{"compound": "LiCoAs", "space_group": "P4/nmm", "system": "(001) surface, 6.1 Å film", "method": "DFT (r2SCAN)", "N(E) within ~0.2 eV of E_F [states/eV per atom]": 0.809}
{"compound": "SnSi2Ge3", "space_group": "Imm2", "system": "(010) surface, 12.1 Å film, hydrogen-capped", "method": "DFT (PBEsol)", "surface formation energy with respect to the bulk and H2 molecules [J/m2]": 0.273}
{"compound": "A15 Nb3Ga", "space_group": "Pm-3n", "system": "W substituting for Nb, 1 in 24", "method": "DFT (PBE)", "energy of substitution [eV]": 0.4}
{"compound": "MnFeCoNi5", "space_group": "P4/mmm", "system": "Cr-on-Mn substitution, 1 of 4 replaced", "method": "DFT (PBEsol)", "lattice parameter along the a axis [Å]": 3.477, "cell parameter along the c axis [Å]": 7.052, "mean dopant–neighbour distance over the 12 closest atoms [Å]": 2.460, "volumetric strain based on volume per atom [%]": -0.412}
{"compound": "Ge2BiSbTe5", "space_group": "Cm", "method": "revPBE", "remark": "doubtful: it includes the strain energy of another functional's geometry", "excess enthalpy over a mechanical mixture of Cm Ge2Sb2Te5 and Cm Ge2Bi2Te5 [meV atom⁻¹]": 2.622}
{"compound": "SnO", "space_group": "Pmn21", "system": "sheet, 3 layers", "method": "optB88-vdW", "cleaving energy [J/m2]": 0.3}
{"compound": "Lu2Pt2BiSb", "space_group": "R3m", "method": "PET-OMAD-S (machine-learned potential)", "remark": "without LO-TO splitting", "ω_max(Γ) [cm^-1]": 149}
{"compound": "ordered Hf0.5Zr0.5N", "space_group": "C2/m", "method": "DFT (r2SCAN)", "N(E) within ~0.4 eV of E_F [states/eV per atom]": 0.302}
{"compound": "ordered In0.5Al0.5N", "space_group": "I-42d", "system": "(110) slab, slab thickness = 4.9 Å", "method": "BLYP", "CBM depth below vacuum [eV]": 4.0}
{"compound": "Ta6NbC7", "space_group": "R-3m", "method": "revTPSS", "remark": "doubtful: it includes the strain energy of another functional's geometry", "formation energy per atom [eV/atom]": -0.7}
{"compound": "In2Ga2SSe3", "space_group": "P3m1", "system": "Pd-on-In substitution (next to 1 Ga and 3 Se), 1 of 8 replaced", "method": "MS2", "remark": "doubtful: it includes the strain energy of another functional's geometry", "energy of substitution [eV]": 1.9}
{"compound": "InGaSSe", "space_group": "R3m", "method": "PBE0@PBE", "computed band-gap energy [eV]": 1.6}
{"compound": "MgHfN2", "space_group": "I-42d", "system": "(110) slab, slab thickness = 5.1 Å", "method": "DFT (PBE)", "ionization potential (IP) [eV]": 3.9}
{"compound": "LiAg2", "space_group": "P2/m", "method": "DFT (PBEsol)", "cell volume per atom [Å³ per atom]": 16}
{"compound": "ordered Sn0.5Ge0.5O2", "space_group": "Pnc2", "system": "neutral antisite Ge on the Sn sublattice, 24 atoms per supercell", "method": "hybrid DFT (HSE06)", "computed max. energy gap near E_F [eV]": 2.812, "computed HOMO-LUMO gap [eV]": 2.812}
{"compound": "PdPtSi2", "space_group": "P21/m", "system": "Ag-on-Pt substitution, 25% Ag-doped", "method": "AM05", "N(E) within ~0.4 eV of E_F [states/eV per atom]": 0.287}
{"compound": "Fe4Co", "space_group": "I4/m", "system": "neutral O interstitial, 25-atom cell", "method": "DFT (PBE)", "largest displacement of a host atom [Å]": 0.359}
{"compound": "InGa2Al5N8", "space_group": "P-42m", "system": "neutral antisite In on the Al sublattice (site 2 of 2), 32-atom supercell, elemental reference states", "method": "DFT (LDA)", "remark": "doubtful: it includes the strain energy of another functional's geometry", "E_f [eV]": 3.3}
{"compound": "Al5P3N2", "space_group": "R3m", "system": "(11-20) surface, 5.4 Å film", "method": "hybrid DFT (HSE06)", "computed E_g (direct) [eV]": 1.415}
{"compound": "Ge2Si9C", "space_group": "P3m1", "system": "Bi-on-Ge substitution (next to 3 C and 1 Si), 1 of 6 replaced", "method": "GFN1-xTB (tight binding)", "remark": "doubtful: the average over energy may be far from the value at the Fermi level itself, and can even change the other way", "N(E) within ~0.4 eV of E_F [states/eV per atom]": 0.128}
{"compound": "orthorhombic Ni3Sb", "method": "revPBE", "computed band-gap energy [eV]": 0.0}
{"compound": "Ni", "system": "thin film exposing the (11-20) face, t ≈ 8 Å, outermost Ni atoms replaced with Co", "method": "DFT (PBE)", "N(E) within ~0.2 eV of E_F [states/eV per atom]": 1.642, "degree of spin polarisation around E_F [%]": -77.63, "highest spin magnetic moment among all atomic sites [μ_B]": 1.897}
{"compound": "MnCo", "space_group": "P-6m2", "method": "DFT (PBE)", "N(E) within ~0.2 eV of E_F [states/eV per atom]": 1.311, "average electron speed at the Fermi level [10⁵ m/s]": 3.164}
{"compound": "Cr4O4Br3Cl", "system": "2D form", "method": "MACE-MPA-0 (machine-learned potential)", "ΔE_mix vs. isostructural 2D CrOBr and 2D CrOCl [meV atom⁻¹]": 0.408}
{"compound": "CdZnSSe", "space_group": "Pmc21", "system": "(010) slab, slab thickness = 21.1 Å", "method": "HSE06@PBE", "ionization potential (IP) [eV]": 6.3}
{"compound": "NbSSe", "space_group": "P-6m2", "system": "Ta substituting for Nb (next to 6 S), 1 in 8", "method": "DFT (LDA)", "remark": "doubtful", "N(E) within ~0.4 eV of E_F [states/eV per atom]": 0.674}
{"compound": "alpha-cristobalite SiO2", "space_group": "P43212", "system": "(001) slab, slab thickness = 8.8 Å", "method": "r2SCAN+D4", "remark": "doubtful: it includes the strain energy of another functional's geometry", "specific surface energy [J/m2]": 2.3, "expt.": "SiO2 (amorphous): mean surface energy 0.259 J/m² (296 K, heat of solution)"}
{"compound": "Ca2OsH6", "space_group": "Fm-3m", "system": "(111) surface, 4.1 Å film", "method": "DFT (r2SCAN)", "CBM depth below vacuum [eV]": 0.8}
{"compound": "Cs3KAg2Bi2", "space_group": "Pm", "method": "DFT (r2SCAN)", "remark": "doubtful: it includes the strain energy of another functional's geometry", "formation energy per atom [eV/atom]": -0.4}
{"compound": "SrBaPbF6", "space_group": "P3m1", "method": "DFT (PBEsol)", "mean high-frequency relative permittivity": 2.689, "direction-averaged n(0)": 1.640, "linear birefringence (e-ray index minus o-ray index)": -0.018}
{"compound": "Sc2AlRu3", "space_group": "P-3m1", "method": "PET-MAD-S 1.6 (machine-learned potential)", "cell volume per atom [Å³ per atom]": 15}
{"compound": "ZnSe", "system": "thin film exposing the (10-10) face, film thickness ~14 Å", "method": "DFT (PBE)", "ionization potential (IP) [eV]": 5.7}